When the reactant complex of the gas-phase protolysis Al(C2H5)3 + PH3 → Al(C2H5)2(PH2) + C2H6 (singlet) is calculated with r2SCAN-D4//ωB97X-D3(BJ) (remark: not checked against measurements), the relative enthalpy ΔH at 298 K (isolated reactants taken as zero) is -48.6 kJ/mol.
When the reaction O-Si(SiCl3)Cl2* + NH3 → O-SiCl2(NH2)* + SiHCl3 (co-reactant's ligand exchange; following O-H* + Si2Cl6 → O-Si(SiCl3)Cl2* + HCl; the grafted Si is bonded to one O of the surface; SiCl3 = trichlorosilyl) on α-cristobalite SiO<sub>2</sub>(101) with a single-silanol density of 4.9 nm⁻² (1.63 nm² cell) is calculated with HSE06-D3(BJ)//r2SCAN+rVV10 with a ωB97M-V cluster correction (remark: not checked against measurements), the adsorption energy prior to reaction (negative values indicate binding) is -0.65 eV, the overall reaction energy ΔE (isolated reactants → isolated products) is -0.59 eV, the relative energy of the adsorbed product state before desorption (separated reactants = 0) is -1.17 eV and the ΔE<sub>des</sub> (gaseous product) is 0.58 eV.